Computed values

Q: What does HSE06 give for SrTaSbO6 in P312?
A: The net moment is 0.00 μB/atom.

Task: estimate the r²SCAN result for hexagonal KSc$_{9}$Zr$_{4}$O$_{2}$ in P-6m2, #187 (remark: the magnetic order is undecided).
Answer: net moment 0.34 μB/atom

Task: estimate the r²SCAN+rVV10 result for tetragonal Sr$_{2}$InO$_{3}$Cl in P-42$_{1}$m, #113.
Answer: net moment 0.00 μB/atom

Task: estimate the r²SCAN result for beta-PbO.
Answer: net moment 0.00 μB/atom

Q: What does r²SCAN give for orthorhombic Ru$_{3}$GaGe$_{2}$ in P2$_{1}$2$_{1}$2$_{1}$, #19?
A: The net moment is 0.00 μB/atom.

Q: What does HSE06 give for monoclinic V$_{2}$O$_{5}$ in C2/m, #12?
A: The net moment is 0.00 μB/atom.

Q: What does r²SCAN give for cubic Ba$_{4}$Zn$_{3}$Al$_{4}$Si$_{16}$ in P-43n, #218?
A: The net moment is 0.00 μB/atom.

Task: estimate the r²SCAN result for Ni3CdN in Pm-3m.
Answer: net moment 0.00 μB/atom

Q: What does r²SCAN+U give for triclinic NiTi$_{7}$V$_{7}$O$_{24}$(PO$_{4}$) in P1, #1?
A: The net moment is 0.00 μB/atom.

Task: estimate the r²SCAN result for monoclinic PtGe$_{3}$O$_{8}$ in P2, #3.
Answer: net moment 0.00 μB/atom

In experiments on Ni2MnGa (Fm-3m), the saturation moment per atom is 1.05 μB.
Q: What does r²SCAN give for L21 Ni$_{2}$MnGa?
A: The net moment is 1.19 μB/atom.

Task: estimate the r²SCAN result for orthorhombic LaMoB$_{4}$ in Pbam, #55.
Answer: net moment 0.00 μB/atom

Q: What does r²SCAN+rVV10 give for trigonal Ta$_{3}$Mo$_{18}$Tc$_{4}$S$_{47}$ in P3, #143 (remark: the magnetic order is undecided)?
A: The net moment is 0.04 μB/atom.

Task: estimate the r²SCAN result for BaSr3Ga2Nb2O12 in P4/nmm.
Answer: net moment 0.00 μB/atom

Task: estimate the r²SCAN+D4 result for 1T-GeS$_{2}$.
Answer: net moment 0.00 μB/atom

Q: What does r²SCAN+rVV10 give for cubic SrZn$_{4}$S$_{5}$ in P2$_{1}$3, #198?
A: The net moment is 0.00 μB/atom.

Q: What does r²SCAN give for Ti2W2Au2C3 in P-3m1?
A: The net moment is 0.00 μB/atom.

Q: What does r²SCAN give for triclinic Gd$_{8}$Cr$_{7}$O$_{24}$ in P-1, #2 (remark: the magnetic order is undecided)?
A: The net moment is 0.72 μB/atom.

Q: What does r²SCAN give for double perovskite Ba₂CdWO₆ in Fm3̄m?
A: The net moment is 0.00 μB/atom.

Q: What does r²SCAN give for Ga4TiIr5O20 in Cmmm?
A: The net moment is 0.03 μB/atom.

Q: What does r²SCAN+rVV10 give for cubic Ba$_{4}$Fe$_{6}$O$_{12}$(SeO$_{4}$) in I-43m, #217?
A: The net moment is 0.00 μB/atom.

Q: What does r²SCAN give for MgCdTe2 in P2/m?
A: The net moment is 0.00 μB/atom.

Q: What does r²SCAN give for orthorhombic AgMg$_{2}$ScS$_{4}$ in Cmmm, #65?
A: The net moment is 0.00 μB/atom.

Q: What does r²SCAN give for BaGeO3 in P212121?
A: The net moment is 0.00 μB/atom.